Calculated properties

Crystal & Symmetry & System & Theory & Result & experimental value \\
\hline
B2 TiCo & Pm-3m, #221 & - & r2SCAN & density of states within about 0.2 eV of the Fermi level 0.603 states/eV per atom; mean Fermi velocity 4.181 10⁵ m/s; spin polarisation near the Fermi level 64.86 %; largest spin moment on one atom 1.364 μB & - \\
hexagonal chromium disilicide & - & at 4.5 GPa & GW (G0W0@PBE) & calculated smallest direct gap 0.680 eV & CrSi2 (P6222) at ambient pressure: smallest direct gap = 0.67 eV (optical absorption) \\